DFT results

| Crystal | Space group | System | Theory | Remark | Result |
|---|---|---|---|---|---|
| Ge(100)-2×1 surface saturated with H–Ge–Ge–OH dimers, all oriented the same way within a row | - | surface O atom (bonded to H, and to Si of the adsorbate; donating an H bond to O; 0.2 Å above the adsorbate-free surface's top heavy atom) beside reacted SiH2Cl2 (split into Cl2H2OSi (with OH from the slab, with no bond to the surface) and H (on Ge)), adsorbed at a surface density of 0.78 × 10¹⁴ per cm² | r2SCAN+rVV10 | other products may be lower | bond length O-H 0.99 Å; bond length O-Si (to the adsorbate) 1.61 Å; hydrogen-bond length from H to its acceptor (donated to O) 1.65 Å |
| Si vacancy near the interface of nitrided SiO2 on Si0.75Ge0.25(110) strained to Si | - | 2.7 Å inside Si0.75Ge0.25 measured from interface 1, 2 Ge + 2 Si first neighbours, Fermi energy at the top of the Si0.75Ge0.25 valence band, μ_Si referenced to Si | r2SCAN meta-GGA | one site in one model; not checked against measurements | formation energy (charge -1) 3.34 eV; formation energy (charge -2) 4.00 eV |
| amorphous InGaZnO4 surface with 6.9 OH groups per nm² | - | band of the Zn-O stretch of O bonded to Ga, In and Zn (mixed with the In-O stretch of O bonded to Ga, In and Zn; skeletal bend at Ga bonded to five O; one mode per cell) at the reacting site after the step O-H* + ZnEt2 → O-ZnEt* + C2H6, in-plane cell area of 1.2 nm² | rev-vdW-DF2 | not checked against measurements; one small patch, and a learned potential made the glass; the product may have lower forms | infrared intensity (per cell, field normal to the surface) 75 km/mol |
| Al3Ni2 | P-3m1, No. 164 | O at a vacancy of Ni near Ni on Al's site, replacing one 1a Al atom | RPBE | not checked against measurements; it's magnetic in only some functionals | formation energy relative to that of off-center O on Al's site, at the 1a Al site -1.19 eV |
| alpha-quartz O2Si | P3221, No. 154 | interstitial sodium atom complexed with a sulfur-on-oxygen substitution, charge 0, spin 1/2, about C1 symmetry, nucleus: O with 2 Si at 1.59 to 1.73 Å and 1 Na at 2.48 Å, 1.73 Å from the atom with the most spin | HSE06 hybrid DFT | - | net p spin on the atom (in its PAW sphere) 0.080 electrons |
| Ge at the Σ5 (210)[001] symmetric tilt grain boundary in fcc Ir | - | substituting for Ir 1.2 Å from the boundary plane, one solute atom per 0.83 nm² | r2SCAN meta-GGA | this method missed its lab check | segregation energy from a substitutional site in bulk Ir (negative if bound) -1.25 eV |
| H interstitial at Si3N4/polar Al0.25Ga0.75N interfaces | - | 5.8 Å into Al0.25Ga0.75N from interface 2, N face (000-1) of Al0.25Ga0.75N against Si3N4, bonded to 1 N at charge +1 and to 3 Al at charge -1 | HSE06 hybrid DFT | one site in one model; the H stays a proton, with its electrons on the stack's own atoms; this method missed its lab check | isotropic Ga-69 hyperfine coupling of the atom with the most spin (charge state 0) 2144.7 MHz |
| RuO2(110)-supported Bi_2 cluster (bare support) | - | lowest-energy geometry found, no chemical reaction with the support | r2SCAN+rVV10 | this method missed its lab check; the slab's magnetism may be an artefact | binding energy per atom against isolated adatoms (positive if bound) 0.45 eV; energy to detach one atom as an isolated adatom 0.90 eV; binding energy per atom against free atoms (positive if bound) 2.90 eV |
| N2O adsorbed on Rh(111) precovered with 1.3 hfac per nm² | - | 1.57 nm² cell, hfac: hexafluoroacetylacetonate | rev-vdW-DF2 | - | net Bader charge on the adsorbate -0.58 e; work function change on adsorption 0.12 eV; highest harmonic wavenumber of the adsorbate 1563 cm-1 |
| free-standing (-111) slab of monoclinic (P21/c) HfO2 with 6 cation layers | - | with 2 H2O taken up on each face, doped with 1 La for Hf and 1 interstitial H per 44 Å² cell, dopants in the outermost cation layer | r2SCAN on r2SCAN+rVV10 geometries | not checked against measurements; sensitive to the arrangement of H | change on doping in the vacuum-level step (face near the dopants minus far face) -0.20 eV |
| a-Nb2O5 | - | reaction Nb-O + H2S → Nb-SH + H-O of one molecule with one Nb-O bond, minimum over the sampled bonds of this type | PBE0-D3(BJ) on r2SCAN+rVV10 geometries | the same calculation in r2SCAN+rVV10 missed its lab check on reaction energies; a learned potential made the glass; the search is unsure in glasses with a metal; the attacked bond doesn't fully break | reaction energy (from the free gas and the empty glass, negative if favourable) -0.68 eV |
| Mo(110)/w-Al0.67Sc0.33N(0001)/Mo(110) capacitor in short circuit | - | 8 cation planes thick, ordered alloy with zigzag chains of the rarer cation, bcc Mo strained to fit the film, abrupt single-domain model, with 1 N removed and 1 O added for each outermost cation at its top interface, polarized toward the top interface, at the interface that the polarization points away from | r2SCAN+rVV10 | not checked against measurements | areal density of contacts from the film's Sc to the electrode's Mo 15.7 per nm²; shortest length of contacts from the film's Sc to the electrode's Mo 2.74 Å; mean length of contacts from the film's Sc to the electrode's Mo 3.28 Å |
| bilayer of GaSe-type Ga2SSe (Se-Ga-Ga-S from the bottom) on GaSe sliding from AbbA BccB to AbbA CaaC stacking | - | stacking written from the bottom layer up, anion sites capitalized, lattice mismatch fully accommodated by strain | optB86b-vdW | not checked against measurements; sensitive to the choice of valence shells | interlayer binding energy (in AbbA CaaC stacking) 18.84 meV/Å²; sliding barrier (out of AbbA CaaC stacking) 13.99 meV per unit cell; sliding barrier per area (out of AbbA CaaC stacking) 1.163 meV/Å²; sliding barrier (out of AbbA BccB stacking) 13.60 meV per unit cell; peak interlayer shear stress (out of AbbA CaaC stacking) 271 MPa |
| amorphous In-Ga-Zn-O (In:Ga:Zn = 2:3:1) | - | mean spectrum of 8 random O atoms, quenched sample no. 6, free of defects, convolved with a 1 eV broadening function, energies calibrated on the observed peak of ZnO | r2SCAN with a full core hole | such values missed their lab check; a learned potential made the glass | onset of the O K-edge absorption (where the cross-section reaches 0.25 Mb) 532.22 eV; centroid of the O K-edge absorption (over 528 to 548 eV) 538.49 eV; peak energy of the O K-edge absorption (the only peak) 535.0 eV |
| hexagonal BN | - | carbon-on-boron substitution complexed with an aluminum-on-boron substitution, charge state 0, C1 symmetry, experimental lattice parameters | r2SCAN meta-GGA | - | mean distance from C to 2 N neighbours (for the defect's C) 1.389 Å; net spin moment 1 μB |
| monoclinic HfO2 | P21/c, No. 14 | interstitial oxygen complexed with a tungsten-on-hafnium substitution, charge +1, spin 1/2, about C1 symmetry, nucleus: W with 7 O at 1.87 to 2.29 Å, part of the defect, 3.72 Å from the atom with the most spin | HSE06 hybrid DFT | this charge is never the stable one | net spin on the atom (in its Voronoi cell) -0.001 electrons; net d spin on the atom (in its PAW sphere) -0.001 electrons |